Calculated properties

SiH3Cl adsorbed on Si-terminated TaSi2(10-12) precovered with 3.9 N(CH3)2 per nm², 1.53 nm² cell
functional: rev-vdW-DF2
remark: this method missed its lab check on clean surfaces; a pose with a barely broken bond is lower; an adsorbed state may be short-lived; it may split as it lands; it binds differently on the clean surface
adsorption energy relative to that on the clean surface (positive = destabilized): 0.64 eV

VN (vanadium nitride) (P-6m2, no. 187), migration of the Ti interstitial
functional: RPBE on r2SCAN geometries
remark: not checked against measurements
true interstitial energy above the ground-state configuration on a host lattice site: 1.28 eV

one additional O atom incorporated in an amorphous Ru50Zr50 matrix, in one cell, at the highest saddle of the easiest endless path, with nearby atoms Zr 2.04, Zr 2.04, Ru 2.06 Å away, without zero-point energy
functional: RPBE on rescaled r2SCAN geometries
remark: not checked against measurements; for H in metallic glasses such barriers are mostly above the measured ones; a learned potential made the glass
activation energy of permeability (per atom, from triplet-state O2 gas): -2.22 eV

amorphous In-Ga mixed oxide with a molar In-to-Ga ratio of 1:2, O atom (bonded to 2 In and 1 Ga; 3.85 Å from the defect) at an O vacancy holding two H (charge 0; as two H on metals; the missing O was bonded to 1 In and 2 Ga; nearest metals Ga at 2.0 Å, Ga at 2.2 Å, In at 2.3 Å, Ga at 2.8 Å and Ga at 3.5 Å)
functional: r²SCAN
remark: such values missed their lab check; a learned potential made the glass
¹⁷O QCC (C_Q): 5.66 MHz
EFG asymmetry parameter η: 0.30

Mo3Si (trimolybdenum silicide) (Pm-3n, no. 223), bound P–vacancy pair, with the vacancy on the Mo site,, P next to 6 Mo and 3 Si
functional: r²SCAN
net Bader charge of phosphorus: -0.89 e
V_Bader(P): 15.0 Å³

ordered Hf0.5Zr0.5O2 (Pc, no. 7), W-on-Hf substitution, polar orthorhombic phase, Hf and Zr in alternate (001) planes, charge +1, spin 1/2, about C1 symmetry, nucleus: O with 1 W at 2.06 Å, 2 Zr at 2.17 to 2.32 Å and 1 Hf at 2.28 Å, 2.06 Å from the atom with the most spin
functional: HSE
¹⁷O isotropic hyperfine coupling constant: 0.62 MHz
¹⁷O anisotropic HFCC A_aniso (A∥ = A_iso + 2A_aniso): -4.91 MHz
eQV_zz/h at the ¹⁷O nucleus: -2.15 MHz
EFG asymmetry parameter η: 0.73
spin density integrated over the atom's Voronoi cell: 0.038 electrons
p contribution to the site's PAW-sphere spin magnetisation: 0.011 electrons

Nb on Ru's site in amorphous Ru50Ti50, mean over sites
functional: RPBE on r2SCAN geometries
remark: not checked against measurements; a learned potential made the glass; sites were chosen for an easy hop of the host's atom
Eb(solute–V_Ru), neighbouring pair, positive for attraction: -0.20 eV

gas-phase dissociative electron ionization of WCl5(thf) with loss of Cl⁺, leaving neutral WCl4(thf) and 2 outgoing electrons, thf: tetrahydrofuran
functional: PBE0-D3(BJ)//ωB97X-D3(BJ)
remark: not checked against measurements
minimum energy thermochemically required for the reaction at 0 K: 15.80 eV

SiH3N(CH3)2* dissociation to SiH2N(CH3)2* + H* on the (111) face of Si-terminated CoSi2 carrying 6.3 CH2CHCH2 per nm², 1.12 nm² cell
functional: harmonic transition-state theory on r2SCAN+rVV10//rev-vdW-DF2
remark: the same calculation in rev-vdW-DF2 missed its lab check on clean surfaces' barriers; the surface itself rearranges; the search may have missed a lower arrangement of the layer; no saddle, and the path may rise further; may be too fast, as any rise to the separated fragments isn't counted
log₁₀ of the forward rate constant kf (s⁻¹) at 200 °C: -9.8
log₁₀ of the forward rate constant kf (s⁻¹) at 300 °C: -6.2
log₁₀ of the forward rate constant kf (s⁻¹) at 400 °C: -3.7
log10 of the reactive sticking coefficient at 300 °C, neglecting site blocking by the layer: -19.4

Ti2AlC (P63/mmc, no. 194), Cr diffusing by the vacancy mechanism, on Al's site, paired with a vacancy of Al
functional: PBEsol on r2SCAN geometries
remark: the same calculation in r2SCAN missed its lab check; diffusion in real samples may be far faster
diffusion activation energy at the equilibrium vacancy concentration, bulk Al reference: 3.78 eV

Y_Zr in a-ZrB2, mean over sites
functional: RPBE on r2SCAN geometries
remark: not checked against measurements; a learned potential made the glass
substitution energy relative to bulk Y and bulk Zr: 0.79 eV

α-quartz silica (P3221, no. 154), complex formed by a F-on-O substitution and a vacancy on the O sublattice, net spin 0 μB at charge +3 and 1 μB at charge +2, in a metastable form at charge +3
functional: HISS
remark: one charge is never the lowest (negative U); the pair isn't bound at some charges; an unsure charge correction; other motions may carry the capture; the carrier changes its orbital on the way; one vibration describes it poorly; such barriers missed their lab check, and real ones can be far lower
nonradiative electron capture barrier in the Marcus approximation, charge state +3 before capture: 1.48 eV

ordered Mg0.75Cd0.25Te (P-43m, no. 215), Er-on-Mg substitution, an ordered alloy
functional: DD-RSH-CAM
remark: this method missed its lab check
lowest stable defect charge state: -1 e

non-crystalline silicon oxycarbide containing 9 atom % C but no H (simulation cell Si42C10O64), reaction Si-O + H2S → Si-SH + H-O of one molecule with one Si-O bond, at one 1.66 Å bond picked as typical, with the attacked Si bonded to 3 O and 1 C, and the leaving O to 2 Si at an angle of 129° to the bond
functional: r2SCAN+rVV10
remark: the glass is a bond-switching model; rough, as the saddle's unstable mode wasn't resolved; a higher saddle may lie on the way
ZPE of the transition state minus that of the free gas and the empty glass: 0.16 eV

near-interface Al vacancy in Al2O3/Al0.25Ga0.75N(0001), 0.8 Å into the Al0.25Ga0.75N from interface 1, the Ga face, (0001), of Al0.25Ga0.75N against Al2O3, at a site bonded to 3 N + 1 O
functional: r²SCAN
remark: one site in one model; a metastable level in HSE06; includes a wider rearrangement of the stack; not converged with the cell's size; a broken-symmetry spin state; the same calculation in HSE06 missed its lab check
+1/0 trap level above the Al0.25Ga0.75N valence band edge: 1.69 eV

the reaction Ru(acac)2(CO)2* + O* → Ru(CH3C(O)CHC(CH2)O)(acac)(CO)2* + OH* on Ru(10-15) precovered with 5.9 O per nm², 1.69 nm² cell, acac: acetylacetonate
functional: harmonic transition-state theory on RPBE//rev-vdW-DF2
remark: the layer rearranges into a higher form than its reference, and a lower one may exist; the search may have missed a lower arrangement of the layer; may be too fast, as any rise to the separated fragments isn't counted
log10 k_fwd (s⁻¹ per site, unit coverages) at 200 °C: -1.8
log10 k_fwd (s⁻¹ per site, unit coverages) at 300 °C: 0.7
log10 k_fwd (s⁻¹ per site, unit coverages) at 400 °C: 2.6

porous organosilicate glass (SiCOH) with two methyl groups to three Si (modelled as Si27C18O45H54), reaction Si-CH3 + H2S → Si-SH + CH4 of one molecule with one Si-CH3 bond, at one 1.84 Å bond picked as typical, with the attacked Si bonded to 3 O and 1 C, and the leaving C to 3 H and 1 Si at angles of 110°, 111° and 111° to the bond, in the product
functional: r2SCAN+rVV10
remark: the glass is a bond-switching model
distance from the molecule-derived S to the attacked Si site: 2.12 Å

amorphous In-Ga-Zn oxide (In:Ga:Zn = 1:2:1), O atom (bonded to 2 Ga and 1 Zn; 3.23 Å from the defect) at interstitial H (charge -1; as a hydroxyl; nearest metals Zn at 2.5 Å, Ga at 2.5 Å, Ga at 2.6 Å, Zn at 2.9 Å and Ga at 3.1 Å)
functional: LAK on r2SCAN geometries
remark: such values missed their lab check; a learned potential made the glass; it may ionize in a larger cell; metals trap two of the electrons, and in HSE06 such forms are almost never as stable as charge +1; includes a lasting rearrangement of the glass
¹⁷O QCC (C_Q): 4.59 MHz

W substituting for Sc at the Σ3 (112)[1-10] symmetric tilt grain boundary in L1_2 Al3Sc, one solute atom per 1.64 nm²
functional: r²SCAN
remark: not checked against measurements
E_seg at the most stable segregation site, relative to a substitutional site in bulk Al3Sc (negative if bound): -1.23 eV

W (tungsten) (Pm-3n, no. 223), tin impurity atoms dissolved
functional: r²SCAN
remark: this method missed its lab check on differences between solutes
equilibrium activation energy for diffusion by the vacancy mechanism, relative to its most stable site: 6.34 eV

gaseous GeH3(SMe), name: (methanethiolato)germane
functional: G0W0@ωB97X-D3(BJ)//ωB97X-D3(BJ)
remark: not checked against measurements
binding energy of occupied level 8 counted down from the HOMO, degenerate levels counted once: 20.8 eV
binding energy of occupied level 9 counted down from the HOMO, degenerate levels counted once: 24.3 eV

EtSH adsorbed on bare tetragonal W2N(001), of the β-Mo2N type, coverage 0.68 per nm², intact
functional: r2SCAN+rVV10
remark: the surface is metastable, as it has a lower form; at best metastable, as a reacted form is lower in r2SCAN+rVV10
Bader net charge on the adsorbed molecule or its fragments: -0.08 e
adsorbate-induced work function change: -0.58 eV

clean (1-102) facet of α-phase Al2O3, ordered monolayer of the sulfonic acid C6H6O3S (R-SO3H → RSO3* + H*, R = phenyl, H* on a surface anion), 4.11 molecules per nm², 2 per cell
functional: BEEF-vdW on rev-vdW-DF2 geometries
remark: not checked against measurements
ΔE_rxn per molecule (vs uncoated surface + gas, negative if favourable): -3.10 eV

rhombohedral bismuth(III) selenide (R-3m, no. 166), interstitial As
functional: r2SCAN+rVV10 with HSE06 band edges
remark: a lower state may be missing; a further charge may be stable; a charge may not be stable; this method missed its lab check
most positive stable charge: 3 e
lowest stable defect charge state: -1 e